Crystal	Space group	Case	Theory	Elastic strain energy [meV atom⁻¹]	avg. in-plane stress (+ = tension) [GPa]
Hf-Co compound HfCo2	Fd-3m	-0.5% equibiaxial strain in (001)	MACE-MPA-0 (machine-learned potential)	0.440	-1.044